Computed values

| Crystal | Symmetry | Case | Theory | Result |
|---|---|---|---|---|
| Li2ZnSnS3Se | P1 | - | AM05 | average electron effective mass 0.34 m₀ |
| Sn2TiSe4Te2 | C2/m | at 6 GPa | HISS | mean density of states in a window of roughly ±0.2 eV centred on E_F 0.251 states/eV per atom |
| rhombohedral LiZnSeCl | #160 | - | DD-PBE0 | computed minimum direct band gap 3.707 eV |
| tetragonal In5P2As3 | #119 | - | HISS | average electron effective mass 0.06 m₀ |